First-principles data

Cl adsorbed on clean ZrN(100), coverage 14.3 nm⁻², A = 0.84 nm² per surface cell by r²SCAN+rVV10 (remark: a rebuilt layer, which a real surface needn't reach; from a provisional projection; its electronic state is in doubt; the slab may be too thin; this coverage is unstable against its neighbours, or a lower structure was missed) -> mean ICOHP for Cl-Zr pairs where the added Cl binds to 1 Zr -5.70 eV, avg. Cl-Zr bond order from ICOBI, added Cl on 1 Zr 1.14